Calculated properties

compound	symmetry	system	measured	method	remark	result
LuSc2F9	Cmmm	-	-	DFT-PBEsol	-	volume 17.3 Å³/atom
Al1 Ge2 O6 Ta1	P4/mmm, tetragonal	-	-	DFT-PBE	doubtful	hole mass (harmonic mean over directions) 1.682 m_e
In2SbBr	P-6m2	on the lattice of In2AsBr	-	rev-vdW-DF2	-	theoretical band gap 0.00 eV
CuO	P42/mmc	-0.75% uniaxial strain along [001]	unstrained CuO (C2/c): density 6.48 g/cm³	DFT-PBE	-	lattice constant a 2.962 Å; lattice constant c 5.121 Å; density 5.879 g/cm³; mean distance to the nearest neighbour 1.958 Å; shortest distance from Cu to its first shell of neighbours 1.958 Å; longest distance from Cu to its first shell of neighbours 1.958 Å
1T-titanium diselenide	-	-1.6% biaxial strain parallel to (0001)	-	rev-vdW-DF2	-	strain normal to the (0001) plane 1.125 %
TiNiSi-type MnNiGe	-	+1.2% uniaxial deformation along [010]	-	DFT-PBE	-	longest distance from Mn to its first shell of neighbours 3.176 Å
ScBi2GaO6	R3	-	-	RPBE	-	mean electron effective mass 0.62 m_e
GeSi3O8	P-4	+1.5% biaxial strain in the (001) plane	-	HSE06@PBE	-	theoretical smallest direct gap 7.149 eV
hafnium niobium oxide (HfNbO₄)	R3̄m, rhombohedral	-2% biaxial strain parallel to (0001)	-	DFT-PBEsol	-	theoretical band gap 0.00 eV
As1 K4 Sb1 Zn1	R3m, rhombohedral	-	-	DFT-PBE	doubtful	static dielectric constant 9.1
Pd6MnO8	Fm-3m	-	-	SCAN	-	density of states within about 0.4 eV of the Fermi level 0.560 states/eV per atom; spin polarisation near the Fermi level -0.60 %; largest spin moment on one atom 2.816 μB
C1 Si2	C2/m, monoclinic	-0.8% biaxial strain parallel to (100)	-	DFT-PBE	-	lattice constant a 11.31 Å; lattice constant b 3.207 Å; lattice constant c 4.851 Å; density 2.848 g/cm³; mean distance to the nearest neighbour 1.813 Å; shortest distance from Si to its first shell of neighbours 1.934 Å